Calculated properties

| Compound | Space group | System | Functional | Remark | Result |
|---|---|---|---|---|---|
| GaP, doped with 10^16.9 cm⁻³ Zn, grown at 650 °C with anion share 0.5 | - | - | VASP (PBEsol with hybrid band edges) | in holes, at the solubility limit | log10 of the doping limit in cm⁻³ 18.53 |
| Li4UO5 | I4/m, No. 87 | - | r2SCAN+rVV10 | - | density ρ 5.86 g/cc; ΔE vs. competing phases -33 meV per atom; atomisation energy per atom 5.41 eV/atom |
| La3Si2 | P4/mbm, No. 127 | (110) face | GGA-PBE | - | WF 2.53 eV |
| LiAgO2 | Cmme, No. 67 | - | DD-r2SCANH with spin-orbit coupling | - | calculated band gap E_g 2.17 eV |
| CsAg3MgTe3 | Pmm2 | - | r2SCAN+rVV10 | - | density ρ 6.01 g/cc; atomisation energy per atom 3.03 eV/atom |
| BaLaY2In4 | P4/mmm, No. 123 | - | GGA-PBE | - | net magnetic moment μ 0.00 μB/atom |
| Th3In | Pm-3n, No. 223 | - | GGA-PBE | - | volume per atom 31.7 Å³/atom |
| NaLiPtSb | F-43m, No. 216 | - | r2SCAN+rVV10 | - | volume per atom 17.3 Å³/atom |
| BaHgO2 | R-3m | - | r2SCAN+rVV10 | - | density ρ 6.57 g/cc; ΔE vs. competing phases -127 meV per atom; atomisation energy per atom 3.96 eV/atom |
| Cl\|Ge1Si1\|H at +0.5% strain with 15×10¹² electrons per cm² | - | - | Quantum ESPRESSO (PBE, charged gate) | - | Stark shift of the band gap 43 meV |
| CuGaSe2 (dopant: Li, doping density: 10^17.2/cm³, growth: 900 °C at anion share 1 and Cu share 1) | - | - | VASP (PBEsol with hybrid band edges) | a lower limit | log10 of the solubility limit in cm⁻³ 21.50 |
| Th2TlC2Te2 | P21/c | - | r2SCAN+rVV10 | - | net magnetic moment μ 0.00 μB/atom |